First-principles data

Formula; Space group; Case; experiment; Theory; Remark; Result
AgKSiO3; C2/c; (001) face, slab thickness = 10.0 Å; -; PBE+D3(BJ); -; electron affinity 1.73 eV
trigonal Te; P3221; neutral Te vacancy, under +1.6% of biaxial strain in the (0001) plane, 27-atom cell, from the pure elements; Te (P3121): vacancy formation energy = 0.8 eV (single crystal, approximate, from quenched-in acceptor concentration attributed to vacancies, quenching); r²SCAN+rVV10; doubtful: it includes the strain energy of another functional's geometry; formation energy 1.21 eV
ordered Hf0.75Zr0.25Se2; P-3m1; neutral hafnium-site vacancy (VHf) (site 2 of 2), simulation box of 36 atoms; -; PBE+D3(BJ); -; "mean outward shift of the defect site's first shell of neighbours -0.134 Å; largest shift of a host atom 0.140 Å"
ordered ZrS1.5Te0.5; P3m1; neutral zirconium-site vacancy (VZr) (3-fold site), relative to the pure elements, supercell of 24 atoms; -; PET-OMAD-S (machine-learned potential); doubtful: it includes the strain energy of another functional's geometry; formation energy 4.67 eV